rev-vdW-DF2//r2SCAN+rVV10 run on OH-terminated amorphous InGaZnO4 (6.9 OH nm⁻²), reaction HfCl4 → HfCl3* + Cl* at a full inhibitor layer of butanethiol (bound by BuSH + OH* → C4H9S* + H2O; 5.2 per nm²), 1.16 nm² supercell (remark: not checked against measurements; a surface atom is drawn up, over an unknown barrier; one patch of a glass that a learned potential made; the slab has a lower form; the top may be a constrained point on the way into the layer) finished: transition-state energy relative to the separated reactants = 0.77 eV, change in transition-state energy due to the inhibitor (inhibited − uninhibited, most favorable site on each) = 2.29 eV
optB88-vdW//r2SCAN+rVV10 run on clean NiAl(110) surface, inhibitor layer of butanethiol (bound by BuSH → C4H9S* + ½ H2), 0.92 nm² supercell (remark: r2SCAN+rVV10 missed its lab check on layers' densities and losses) finished: ΔE_rxn per added molecule, 0 → 1.1 nm⁻² = -1.29 eV
transition-state theory on optB88-vdW//r2SCAN+rVV10 run on amorphous HfO2 with 6.7 OH per nm², carrying the product of O-H* + Ru(C6H6)(chd) → O-Ru(C6H6)(chd·H)*, H2 adsorbed, 1.19 nm² cell, gas at 10 Pa (remark: not checked against measurements; one patch of a glass that a learned potential made) finished: common logarithm of the fraction of sites occupied by the intact molecule at equilibrium at 250 °C, disregarding reactions = -6.9
transition-state theory on optB88-vdW//r2SCAN+rVV10 run on amorphous Si3N4 with 4.3 NH2 and 4.3 NH per nm², carrying the product of N-H* + Ru(cymene)(chd) → N-Ru(cymene)(chd·H)*, reaction Ru(cymene)(chd·H)* + H2 → Ru(chd·H)(H2)* + cymene (with the co-reactant's H-H bond parted), in-plane cell area 1.16 nm², pressure of the gas 10 Pa (remark: not checked against measurements; its edge-sharing tetrahedra may be unusually reactive; one patch of a glass that a learned potential made; the reference surface relaxed to a lower form; the slab has a lower form; the surface rearranged as it relaxed; with estimated vibrations) finished: log10 k in s⁻¹ for the product desorption step at 250 °C = 11.3
r2SCAN+rVV10 run on clean (110) facet of Cu, MoO2Cl2 adsorbed on a full inhibitor layer of aniline (bound by aniline → C6H6N* + ½ H2; 3.7 per nm²), less one molecule per cell,, 1.08 nm² supercell finished: nearest-neighbour distance from the molecule's Mo to surface Cu = 2.69 Å, nearest-neighbour distance from the molecule's O to surface Cu = 1.90 Å, nearest-neighbour distance from the molecule's Cl to surface Cu = 2.23 Å, vertical distance of the precursor's Mo above the undisturbed layer's highest heavy atom = -3.2 Å, net charge of the adsorbed molecule by Bader charge analysis = -1.06 e
transition-state theory on r2SCAN+rVV10 run on wurtzite CoO(0001) with 5.7 bridging OH per nm² (a model of cobalt's native oxide), reaction C3H9OSi* + H2 → C3H10OSi + H* at a full inhibitor layer of (dimethylamino)trimethylsilane (bound by SiMe3(NMe2) + H* → SiC3H9* + C2H7N; 2.8 per nm²), 1.40 nm² cell, gas at 10 Pa (remark: this method missed its lab check on layers' densities and losses) finished: log10(r_net / s⁻¹) per site at 150 °C, competing reactions neglected = -11.5, log10(r_net / s⁻¹) per site at 250 °C, competing reactions neglected = -7.7, log10(r_net / s⁻¹) per site at 350 °C, competing reactions neglected = -5.1, log10(r_net / s⁻¹) per site at 450 °C, competing reactions neglected = -3.2
transition-state theory on rev-vdW-DF2//r2SCAN+rVV10 run on clean TiN(100) surface, reaction [C6H6N]* + CCTBA → [C6H6N]Co2(CO)5(C6H10)* + CO (CCTBA = dicobalt hexacarbonyl tert-butylacetylene) at a full inhibitor layer of aniline (bound by aniline → C6H6N* + ½ H2; 4.5 per nm²), less one molecule per cell,, in-plane cell area 1.78 nm², pressure of the gas 10 Pa (remark: not checked against measurements; from a constrained structure, not a true saddle; the final products' energy is unknown; with estimated vibrations) finished: log10(r_net / s⁻¹) per site at 150 °C, competing reactions neglected = -30.4, log10(r_net / s⁻¹) per site at 250 °C, competing reactions neglected = -25.0, log10(r_net / s⁻¹) per site at 350 °C, competing reactions neglected = -21.3
rev-vdW-DF2//r2SCAN+rVV10 run on OCH3-functionalized α-cristobalite SiO2(101) (4.9 groups nm⁻²), reaction Mo(CO)6 → Mo(CO)5* + CO, 1.63 nm² supercell (remark: r2SCAN+rVV10 missed its lab check on barriers; a lower, reacted state exists) finished: surface reaction barrier starting from the adsorbed state = 1.43 eV
HSE06-D3(BJ)//r2SCAN+rVV10 run on hydroxylated monoclinic ZrO2(-111), with 4.5 bridging OH per nm², carrying the product of O-H* + Ru(cymene)(chd) → O-Ru(cymene)(chd·H)*, reaction Ru(cymene)(chd·H)* + H2 → RuH(cymene)* + chd·H2, 1.33 nm² supercell (remark: not checked against measurements; a lower path may exist) finished: surface reaction barrier starting from the adsorbed state = 0.83 eV, transition-state energy relative to the separated reactants = 0.69 eV
transition-state theory on r2SCAN+rVV10 run on amorphous Al2O3 with 7.2 OH per nm², reaction Mo(CO)6 → Mo(CO)5* + CO at a full inhibitor layer of octylphosphonic acid (bound by OctPO3H2 → OctPO3H2*; 4.5 per nm²), less one molecule per cell,, 1.11 nm² cell, gas at 10 Pa (remark: not checked against measurements; a higher saddle may lie on the way; an unconfirmed saddle; one patch of a glass that a learned potential made; the reference layer relaxed to a lower form; the slab has a lower form; with estimated vibrations) finished: log10 of the frequency factor for reaction of the adsorbed molecule in s⁻¹ at 250 °C = 12.3, lg(k/s⁻¹) for the reaction starting from the adsorbed state, 250 °C = -10.9
HSE06-D3(BJ)//r2SCAN+rVV10 run on Si0.5Ge0.5(100)-2×1 surface with one hydrogen atom bonded to each end of every dimer, reaction Si-H* + RuCp2 → Si-Ru(C5H5)* + CpH (with further changes of bonds; RuCp2 = bis(cyclopentadienyl)ruthenium), 1.22 nm² supercell (remark: not checked against measurements; one random arrangement of the alloy; other bonds change too) finished: reaction energy to the fully separated products, referenced to the separated reactants = 0.31 eV
transition-state theory on rev-vdW-DF2//r2SCAN+rVV10 run on bare Mo(110), reaction C8H17S* → C8H17* + S* at a full inhibitor layer of 1-octanethiol (bound by OctSH → C8H17S* + ½ H2; 5.9 per nm²), 1.54 nm² cell (remark: r2SCAN+rVV10 missed its lab check on layers' densities and losses; the product can fall back, so it assumes a further step that takes 1 s; the products may lie far above their lowest places; with estimated vibrations) finished: log10(r_net / s⁻¹) per site at 150 °C, competing reactions neglected = -1.3, log10(r_net / s⁻¹) per site at 250 °C, competing reactions neglected = -1.1, log10(r_net / s⁻¹) per site at 350 °C, competing reactions neglected = -0.9, log10(r_net / s⁻¹) per site at 450 °C, competing reactions neglected = -0.8